formula  case  method  remark  result
Al-terminated γ-TiAl(110) with one Al atom replaced by Si at a depth of 2.7 Å  indexing convention: 4 atoms per unit cell  r²SCAN+rVV10 on rescaled rev-vdW-DF2 geometries  the same calculation in rev-vdW-DF2 missed its lab check on pure metals; the slab may have a lower magnetic state  formation energy of substitutional Si on the Al site (referenced to the elemental solids) -0.29 eV; seg. energy (ref. like site at depth 5.5 Å, negative favors this site) 0.08 eV
Al/Ru-terminated (110) face of RuAl with one chlorine atom substituted at a top-layer aluminum site  Cl relaxes off the site  r²SCAN+rVV10 on rescaled rev-vdW-DF2 geometries  the same calculation in rev-vdW-DF2 missed its lab check on pure metals; the slab may have a lower magnetic state  E_sub (Cl from HCl(g) − ½H2(g), Al to Al(s)) 1.51 eV; seg. energy (ref. like site at depth 4.2 Å, negative favors this site) -3.73 eV
single Mg-for-Rh substitution 0.8 Å deep in Si-terminated RhSi(011) (MnP prototype)  lattice parameters b < a < c, Mg moves off the lattice site on relaxation  r²SCAN+rVV10 on rescaled rev-vdW-DF2 geometries  the same calculation in rev-vdW-DF2 missed its lab check on pure metals  formation energy of substitutional Mg on the Rh site (referenced to the elemental solids) 1.24 eV; seg. energy (ref. like site at depth 3.3 Å, negative favors this site) -0.61 eV
substitutional Ru on the W site in amorphous WSi2  arithmetic mean over sites  PBEsol on r²SCAN geometries  not checked against measurements; a learned potential made the glass  substitution energy relative to bulk Ru and bulk W -0.72 eV
Si-terminated C49-TiSi2(021) with one Ti atom 1.3 Å below the surface replaced by B  axes a < c < b, B relaxes off the site  RPBE on rescaled rev-vdW-DF2 geometries  the same calculation in rev-vdW-DF2 missed its lab check on pure metals; the real surface would probably be partly covered by its own adatoms; a host atom moved far off its site; metastable, as a structure with a displaced host atom lies lower  B-on-Ti defect formation energy E_f (chemical potentials: gas-phase BH3 − 3/2 H2 for B, elemental solid for Ti) 2.36 eV
Sn in place of one Si atom 4.6 Å below the Si-terminated NiSi2(111) surface  -  RPBE on rescaled rev-vdW-DF2 geometries  the same calculation in rev-vdW-DF2 missed its lab check on pure metals  Sn-for-Si substitution energy vs. α-Sn(s) and Si(s) 1.27 eV
Mg in place of one Al atom 2.4 Å below the Al(111) surface  -  RPBE on rescaled rev-vdW-DF2 geometries  the same calculation in rev-vdW-DF2 missed its lab check on pure metals  formation energy of substitutional Mg on the Al site (referenced to the elemental solids) 0.15 eV; seg. energy (ref. like site at depth 4.7 Å, negative favors this site) 0.03 eV
substitutional I atom in the top layer of Ta(110)  off-site relaxation of I  rev-vdW-DF2  this method missed its lab check on pure metals  E_sub (I from HI(g) − ½H2(g), Ta to Ta(s)) -1.67 eV; seg. energy (ref. like site at depth 4.6 Å, negative favors this site) -3.33 eV
P in place of one N atom in the top plane of the TiN(100) surface  P relaxes off the site  BEEF-vdW on rescaled rev-vdW-DF2 geometries  the same calculation in rev-vdW-DF2 missed its lab check on pure metals  substitution energy (P taken from gaseous PH3 minus 3/2 H2, N returned to gaseous NH3 minus 3/2 H2) -0.31 eV; seg. energy (ref. like site at depth 4.3 Å, negative favors this site) -3.46 eV
Cl in place of one Si atom in the top plane of the Si-terminated tetragonal MoSi2(112) surface  Cl relaxes off the site  RPBE on rescaled rev-vdW-DF2 geometries  the same calculation in rev-vdW-DF2 missed its lab check on pure metals  E_sub (Cl from HCl(g) − ½H2(g), Si to Si(s)) 0.21 eV; seg. energy (ref. like site at depth 4.4 Å, negative favors this site) -4.12 eV
single Al_Si defect in the first atomic layer of TiSi(210) (Si/Ti termination)  axes b < c < a  BEEF-vdW on rescaled rev-vdW-DF2 geometries  the same calculation in rev-vdW-DF2 missed its lab check on pure metals  formation energy of substitutional Al on the Si site (referenced to the elemental solids) 1.06 eV; seg. energy (ref. like site at depth 5.0 Å, negative favors this site) 0.14 eV
single F-for-Al substitution 2.2 Å under the mixed Al–Rh termination of RhAl(110)  off-site relaxation of F  BEEF-vdW on rescaled rev-vdW-DF2 geometries  the same calculation in rev-vdW-DF2 missed its lab check on pure metals  E_sub (F from HF(g) − ½H2(g), Al to Al(s)) 4.93 eV; seg. energy (ref. like site at depth 4.3 Å, negative favors this site) 0.13 eV
Si-terminated NbSi2(10-12) slab with Hf substituted at one Si site 4.1 Å below the surface  -  RPBE on rescaled rev-vdW-DF2 geometries  the same calculation in rev-vdW-DF2 missed its lab check on pure metals  formation energy of substitutional Hf on the Si site (referenced to the elemental solids) 1.51 eV
substitutional Br atom in the top layer of Ru(10-11)  off-site relaxation of Br  r²SCAN+rVV10 on rescaled rev-vdW-DF2 geometries  the same calculation in rev-vdW-DF2 missed its lab check on pure metals  E_sub (Br from HBr(g) − ½H2(g), Ru to Ru(s)) -1.24 eV; seg. energy (ref. like site at depth 4.4 Å, negative favors this site) -5.78 eV
CsCl-type RuSi(110) slab with one Ta-for-Ru substitution 2.2 Å below its Ru/Si-terminated surface  -  RPBE on rescaled rev-vdW-DF2 geometries  the same calculation in rev-vdW-DF2 missed its lab check on pure metals  formation energy of substitutional Ta on the Ru site (referenced to the elemental solids) 1.47 eV; seg. energy (ref. like site at depth 4.2 Å, negative favors this site) -0.46 eV
substitutional Hf on one Si site 4.4 Å below the Si-terminated (112) surface of tetragonal WSi2  -  rev-vdW-DF2  this method missed its lab check on pure metals  formation energy of substitutional Hf on the Si site (referenced to the elemental solids) 1.17 eV
substitutional Cl at a top-layer Si site of Co/Si-terminated CoSi2(110)  off-site relaxation of Cl  BEEF-vdW on rescaled rev-vdW-DF2 geometries  the same calculation in rev-vdW-DF2 missed its lab check on pure metals; metastable, as the impurity lies lower away from the site  E_sub (Cl from HCl(g) − ½H2(g), Si to Si(s)) 0.28 eV; seg. energy (ref. like site at depth 3.8 Å, negative favors this site) -3.05 eV
single Cu_Al defect in the first atomic layer of IrAl(110) (Al/Ir termination)  -  rev-vdW-DF2  this method missed its lab check on pure metals  formation energy of substitutional Cu on the Al site (referenced to the elemental solids) 2.17 eV; seg. energy (ref. like site at depth 4.4 Å, negative favors this site) 0.14 eV
Si substituting for one Rh atom at a depth of 1.2 Å in Rh(110)  -  rev-vdW-DF2  this method missed its lab check on pure metals  formation energy of substitutional Si on the Rh site (referenced to the elemental solids) -1.72 eV; seg. energy (ref. like site at depth 5.2 Å, negative favors this site) -0.40 eV
Si substituting for one Mo atom at a depth of 4.4 Å in Mo(110)  -  r²SCAN+rVV10 on rescaled rev-vdW-DF2 geometries  the same calculation in rev-vdW-DF2 missed its lab check on pure metals  formation energy of substitutional Si on the Mo site (referenced to the elemental solids) -0.49 eV
substitutional N at the Pt site 1.0 Å below the Si-terminated PtSi(011) surface  lattice parameters b < a < c, N moves off the lattice site on relaxation  r²SCAN+rVV10 on rescaled rev-vdW-DF2 geometries  the same calculation in rev-vdW-DF2 missed its lab check on pure metals  N-on-Pt defect formation energy E_f (chemical potentials: gas-phase NH3 − 3/2 H2 for N, elemental solid for Pt) 2.25 eV; seg. energy (ref. like site at depth 4.0 Å, negative favors this site) 0.01 eV
Al-terminated Al3Ta(110) slab with Pt substituted at one Al site 1.1 Å below the surface  -  BEEF-vdW on rescaled rev-vdW-DF2 geometries  the same calculation in rev-vdW-DF2 missed its lab check on pure metals  formation energy of substitutional Pt on the Al site (referenced to the elemental solids) -0.59 eV; seg. energy (ref. like site at depth 4.0 Å, negative favors this site) -0.68 eV
substitutional Pt at the Mo site 1.5 Å below the Si-terminated Mo3Si(110) surface  off-site relaxation of Pt  RPBE on rescaled rev-vdW-DF2 geometries  the same calculation in rev-vdW-DF2 missed its lab check on pure metals  formation energy of substitutional Pt on the Mo site (referenced to the elemental solids) 0.11 eV; seg. energy (ref. like site at depth 4.1 Å, negative favors this site) -0.96 eV
Ag on Ta's site in amorphous Ta4N  mean over sites  r2SCAN  not checked against measurements; a learned potential made the glass  substitution energy relative to bulk Ag and bulk Ta 1.85 eV